DFT results

crystal & case & functional & remark & ΔE$_{seg}$ (bulk Ir substitutional reference, negative = exothermic segregation) [eV] \\
\hline
Cl-doped Σ9 (114)[1$\bar{1}$0] symmetric tilt grain boundary of fcc Ir & replacing iridium 1.1 Å from the grain-boundary plane, one solute atom for every 1.25 nm² & r²SCAN & this method missed its lab check & -1.83 \\